Within DFT (r2SCAN), an AuPt electrode on amorphous HfSiO4 (remark: a learned potential made the glass; this method failed a lab check: effective work function on HfO₂) is found to have an effective work function of the metal on the dielectric of 5.34 eV. Within r2SCAN+rVV10, C2/c YNbO4(22-1) on Fm-3m CaF2(111) is found to have an ideal work of separation (W_sep) of 1.37 J/m², a shortest nearest-neighbour distance across the interface of 2.16 Å and a dipole-induced potential shift at the interface of -0.0220 eV. Within r2SCAN+rVV10 with HSE06 band edges, ZnPS3 on GeS (remark: this method failed a lab check: barrier for holes) is found to have a valence band offset ΔEv (positive if lower in ZnPS3) of 1.30 eV. Within r2SCAN+rVV10, the LaLuO3(100)/Ge(110) interface is found to have an ideal work of separation (W_sep) of 1.41 J/m², a shortest nearest-neighbour distance across the interface of 1.88 Å and a dipole-induced potential shift at the interface of -1.57 eV. Within DFT (r2SCAN), a Be3Ta electrode on amorphous HfO2 (remark: a learned potential made the glass) is found to have a separated-electrode WF of 4.09 eV and an ideal work of separation with unrelaxed surfaces of 3.33 J/m². Fd-3m HfMo2(111) on P63/mmc Ti2InN(0001) was studied in r2SCAN+rVV10, where its ideal work of separation (W_sep) equals 5.74 J/m², its shortest nearest-neighbour distance across the interface equals 2.77 Å and its contact potential Vc equals -0.0843 eV. Cmcm ZrSi2(001) on P42/mnm MoO2(101) was studied in r2SCAN+rVV10, where its ideal work of separation (W_sep) equals 2.22 J/m² and its shortest nearest-neighbour distance across the interface equals 1.67 Å. an amorphous SiO2/HfO2 stack with an oxide layer whose cations are 75% phosphorus and 25% tantalum was studied in DFT (r2SCAN) (remark: a learned potential made the glass), where its extra thickness equals 3.77 Å and its energy per cation relative to the crystalline oxide equals -0.506 eV.